DFT results

The (11-20) face of trigonal V<sub>2</sub>CaAs<sub>2</sub> [P-3m1, No. 164] (7.9 Å film) was studied in PBEsol, where its average DOS within approximately ±0.2 eV of the Fermi level equals 0.753 states/eV per atom.
CsCl-type CsBr [Pm-3m] was studied in PBE+D3(BJ), where its calculated electronic band gap equals 4.45 eV. In experiments on it, the band gap is 7.3 eV.